formula; symmetry; case; functional; remark; direction-averaged residual resistivity per atomic percent in the dilute limit [μΩ cm per at.%]
dinickel silicide; Pnma, orthorhombic; Pt replacing Ni (Pt_Ni), Wyckoff 4c site of Ni, shortest interatomic distance 2.32 Å (to Si); LAK + defect scattering theory; not checked against measurements; 4.73